{"compound": "amorphous InGaZnO4 cooled from the melt at 270 K/ps", "system": "In atom (neighbours O at 2.05, 2.11, 2.12, 2.12 and 2.32 Å; nearest metal Zn at 3.23 Å; 2.29 Å from the defect) at an O vacancy (charge +1; the missing O was bonded to 3 In and 1 Ga; nearest metals In at 2.1 Å, In at 2.3 Å, Ga at 2.7 Å, In at 2.8 Å and In at 3.6 Å)", "method": "LAK on r2SCAN geometries", "remark": "not checked against measurements; a learned potential made the glass; it may ionize in a larger cell; the isotropic part lacks core polarization; this form is never the stable one in HSE06", "isotropic ¹¹⁵In hyperfine coupling [MHz]": 76.0, "principal ¹¹⁵In hyperfine value (smallest in size) [MHz]": 70.0, "principal ¹¹⁵In hyperfine value (middle in size) [MHz]": 71.0, "principal ¹¹⁵In hyperfine value (largest in size) [MHz]": 88.0}